Calculated properties

| crystal | space group | theory | remark | energy relative to the ordered I4mm structure [meV atom⁻¹] |
|---|---|---|---|---|
| Nb$_3$MoAl$_4$ | #2 | vdW-DF2 | doubtful: it includes the strain energy of another functional's geometry | 1.433 |